- SiC [P63mc], Se on Si's site at the stacking fault (4,1) on (0001), 4H polytype, Zhdanov numbers counted towards the Si face, charge 0: r2SCAN (VASP) V_rel (far from the fault) 8.8 Å3
- diamond cubic Si, substitutional tungsten impurity (WSi), minimum-energy configuration at every charge state: r2SCAN V_rel (q = -1, EF = VBM) 4.3 Å3, relaxation volume in charge state -1 with the Fermi level at the conduction band minimum 7.2 Å3, lowest (most negative or least positive) strain derivative of the formation energy among defect orientations, (001) biaxial tension, charge state -1, Fermi level at the valence band maximum -49 meV/%, upper bound over defect orientations of the formation energy change per unit tensile biaxial strain in the (001) plane, charge -1, Fermi level at VBM -2 meV/%, strain derivative of the defect formation energy for uniaxial stress along [110] (tensile strain positive), charge state -1, EF at the VBM, minimum over defect orientations -23 meV/%, max. dE_f/dε over orientations (uniaxial stress ∥ [110], tensile ε > 0, q = -1, EF = E_VBM) -1 meV/%
- o-HfO2 [Pca21, no. 29], carbon-silicon pair (CO–SiHf), minimum-energy configuration at every charge state: DD-r2SCAN (remark: not checked against measurements) V_rel (q = +1, EF = VBM) -1.1 Å3, relaxation volume in charge state +1 with the Fermi level at the conduction band minimum 0.7 Å3